{"compound": "(101̄0) face of AlN whose topmost Al atoms each carry one NH₂ and whose topmost N atoms each carry one H", "system": "band of the antisymmetric N-H stretch of weakly hydrogen-bonded NH2 bonded to Al and Hf (one mode per cell) at the reacting site after the step N-H* + Hf(NEtMe)4 → N-Hf(NEtMe)3* + HNEtMe, 0.9 nm² cell", "method": "PBEsol", "remark": "not checked against measurements; the product may have lower forms", "IR intensity per cell with the field normal to the surface [km/mol]": 1.5}
{"compound": "the gas-phase dissociative electron attachment e⁻ + B(O)Me → BMe + O⁻", "method": "r²SCAN-D4//ωB97X-D3(BJ)", "remark": "not checked against measurements", "thermochemical onset at 0 K [eV]": 7.96}
{"compound": "unpassivated, adsorbate-free Ge(001) surface, 2×1", "system": "reaction Ge2H6(g) → Ge2H5* + H* (dissociative adsorption) at the two atoms of one dimer (bare Ge and bare Ge), 2.56 nm² cell", "method": "transition-state theory on r²SCAN+rVV10", "remark": "this method missed its lab check on barriers", "log₁₀ of the rate of crossing the barrier from the gas, per free site, in s⁻¹, at p = 1 Torr and T = 300 °C": 1.5, "log₁₀ of the rate of crossing the barrier from the gas, per free site, in s⁻¹, at p = 1 Torr and T = 400 °C": 1.5, "log₁₀ of the rate of crossing the barrier from the gas, per free site, in s⁻¹, at p = 1 Torr and T = 500 °C": 1.5, "common logarithm of the rate constant in s⁻¹ for the adsorbed reactant to cross the barrier at 300 °C": 7.6, "common logarithm of the rate constant in s⁻¹ for the adsorbed reactant to cross the barrier at 400 °C": 8.3, "common logarithm of the rate constant in s⁻¹ for the adsorbed reactant to cross the barrier at 500 °C": 8.8}
{"compound": "3C-SiC", "space_group": "F-43m", "system": "Zn on Si's site, neutral, 2 unpaired electrons, 1e20 defects/cm³", "method": "r²SCAN + T-matrix and Boltzmann transport", "remark": "this method missed its lab check; leaves out scattering by the defect's spin or reorientation; may not be converged in the phonon mesh; rough, as its spin state depends on the k-points", "lattice thermal conductivity at 300 K with defect scattering from the mass difference only [W/(m K)]": 288, "lattice thermal conductivity κ_L at 300 K including only the force-constant perturbation of the defect [W/(m K)]": 214}
{"compound": "alpha-Ti", "space_group": "P6₃/mmc", "system": "Cu_Ti center", "method": "PBEsol", "remark": "this method missed its lab check", "defect relaxation volume [Å³]": -6.1, "slope of the defect formation energy versus biaxial strain in the (001) plane (tensile positive) [meV/%]": 56, "∂E_form/∂ε for [100] uniaxial loading with free lateral relaxation, tensile strain positive [meV/%]": 16}
{"compound": "gas-phase ion-pair formation e⁻ + Zn(OSiMe3)2 → Zn(OSiMe3)⁺ (rearranged) + OSiMe3⁻ + e⁻", "method": "r²SCAN-D4//ωB97X-D3(BJ)", "remark": "not checked against measurements", "thermochemical onset at 0 K [eV]": 7.61}
{"compound": "amorphous Si₃N₄ surface with 4.3 F atoms and 4.3 NH groups per nm²", "system": "reaction HfCl4 → HfCl3* + Cl* (opening one of the surface's Si-N bonds), 1.16 nm² cell", "method": "ωB97M-V//r²SCAN+rVV10", "remark": "r2SCAN+rVV10 missed its lab check on barriers; its edge-sharing tetrahedra may be unusually reactive; one patch of a glass that a learned potential made; the saddle covers only part of the step; the slab has a lower form", "activation energy from the adsorbed state [eV]": 1.31, "apparent activation energy relative to the separated reactants [eV]": 0.23}
{"compound": "nitrogen substituting for oxygen in amorphous indium gallium zinc oxide (In:Ga:Zn = 1:3:2)", "system": "at an O site originally bonded to Ga at 1.86 Å, Ga at 1.89 Å, In at 2.19 Å, Fermi level at the conduction band minimum, against ½N2 and ½O2", "method": "DD-PBE0", "remark": "a learned potential made the glass; not checked against measurements, and a related check on crystals missed; one site in one model; includes a lasting rearrangement of the glass", "formation energy in charge state +1 [eV]": 6.44}